DFT results

Calculations on L10 FePd [P4/mmm] (no spin) with PBE (remark: doubtful: it includes the strain energy of another functional's geometry) yield an E − EFM (reference started ferromagnetic) of 874.6 meV per Fe atom.

With LAK, we obtain for Pb2FeNbO6 [Pmm2] (antiferromagnetic order between adjacent (100) planes) (remark: doubtful: it includes the strain energy of another functional's geometry) an E − EFM (reference started ferromagnetic) of -406.5 meV per Fe atom.